At the HSE03 level, the point defect N$_{O}$ (site 10 of 10) in Ta$_{3}$VO$_{10}$ (Pm) (10% N) shows a computed gap between filled and empty levels of 0.000 eV, a net spin moment of the cell of 1 μB and a largest spin moment on one atom of 0.649 μB.